Computed values

cubic TiPdNiAl (F-43m, #216), (110) surface plane, 8.5-Å-thick slab | r2SCAN meta-GGA | density of states within about 0.2 eV of the Fermi level: 0.678 states/eV per atom
trigonal Ti3MoRh2 (P-3m1, #164), (10-10) surface plane, 3.8-Å-thick slab | DFT (PBEsol) | work function: 4.00 eV
tetragonal Ca3Mg4Sc (P4/mmm, #123), (110) surface plane, 13.4-Å-thick slab | r²SCAN+D3(BJ) | density of states within about 0.2 eV of the Fermi level: 0.896 states/eV per atom
rhombohedral PbSnS2 (R-3m, #166) | HSE06 hybrid DFT | computed gap between filled and empty levels: 0.153 eV
monoclinic Co3CuNi (Cm, #8) | r2SCAN meta-GGA | density: 9.136 g/cm³ | mean distance to the nearest neighbour: 2.439 Å | lattice constant a: 7.775 Å | lattice constant b: 3.553 Å | lattice constant c: 5.503 Å | β of the conventional cell: 134.3 °
rhombohedral MgVN2 (R-3m, #166), (11-20) surface plane, 4.3-Å-thick slab | r2SCAN meta-GGA | largest spin moment on one atom: 0.701 μB
tetragonal NiTa2O6 (P42/mnm, #136), Cd_Ni, 1 in every 4 substituted | optPBE-vdW (remark: doubtful: it includes the strain energy of another functional's geometry) | substitution energy: -0.52 eV
K2SnSeTe (P-1) | r2SCAN meta-GGA | lattice constant a: 4.484 Å | lattice constant b: 9.203 Å | lattice constant c: 9.794 Å